Computed values

GFN1-xTB (tight binding) gives B4N2PSb (space group #8) ((100) in-plane biaxial strain of -3%, no out-of-plane cell relaxation) a density of states N(E) averaged over approximately E_F ± 0.2 eV of 0.081 states/eV per atom, an E_strained − E_unstrained of 29.13 meV/atom and an average in-plane normal stress (+ tensile, − compressive) of -15.27 GPa.

DFT-r2SCAN gives PdPtSi2 (space group #11) (-2% biaxial strain parallel to (100)) a density of states N(E) averaged over approximately E_F ± 0.2 eV of 0.238 states/eV per atom, an E_strained − E_unstrained of 11.54 meV/atom and an average in-plane normal stress (+ tensile, − compressive) of -5.977 GPa.

r2SCAN+rVV10 gives PtLuC2 (space group #129) (at the lattice parameters of LuNiC2) a density of states N(E) averaged over approximately E_F ± 0.2 eV of 0.183 states/eV per atom.

DFT (LDA) gives In4NPSb2 (space group R3m) (-1.5% biaxial strain in the (0001) plane) a density of states N(E) averaged over approximately E_F ± 0.2 eV of 0.182 states/eV per atom, an E_strained − E_unstrained of 3.846 meV/atom and an average in-plane normal stress (+ tensile, − compressive) of -1.518 GPa.

LAK predicts that In4IrSc5 (space group #123) (-0.5% biaxial strain parallel to (001)) has a density of states N(E) averaged over approximately E_F ± 0.2 eV of 0.771 states/eV per atom.

AM05 predicts that Mg2AgAuO4 (space group Cmmm) has a density of states N(E) averaged over approximately E_F ± 0.2 eV of 0.381 states/eV per atom.

DFT-r2SCAN gives simple cubic elemental phosphorus (under 2.5 GPa pressure) a density of states N(E) averaged over approximately E_F ± 0.2 eV of 0.283 states/eV per atom and a mean magnitude of the group velocity on the Fermi surface of 16.72 10⁵ m/s.

BEEF-vdW predicts that Ga2Cu2Sr (space group #129) has a density of states N(E) averaged over approximately E_F ± 0.2 eV of 0.463 states/eV per atom.

DFT (LDA) predicts that rock-salt zirconium(III) nitride (space group #225) has a density of states N(E) averaged over approximately E_F ± 0.2 eV of 0.315 states/eV per atom and a mean magnitude of the group velocity on the Fermi surface of 10.70 10⁵ m/s.

DFT-PBEsol gives Ir6MnTi (space group #187) a density of states N(E) averaged over approximately E_F ± 0.2 eV of 0.707 states/eV per atom, a spin polarisation near the Fermi level of 25.53 %, an arithmetic mean of the Voigt and Reuss shear moduli of 186.2 GPa, an isotropic Young's modulus in the Voigt–Reuss–Hill (VRH) scheme of 462.5 GPa, an elastic stiffness constant C11 of 584.5 GPa and an elastic stiffness constant C12 of 169.3 GPa.

rSCAN predicts that Cr3Si-type Nb3Si (+2.4% biaxial strain parallel to (111)) has a density of states N(E) averaged over approximately E_F ± 0.2 eV of 1.235 states/eV per atom.

LDA (VWN) predicts that Ni2C (space group P42/mnm) has a density of states N(E) averaged over approximately E_F ± 0.2 eV of 0.370 states/eV per atom.